compound  space group  method  mean atomic volume [Å³ per atom]
NaLiRaSnSe4  I-4  r²SCAN  29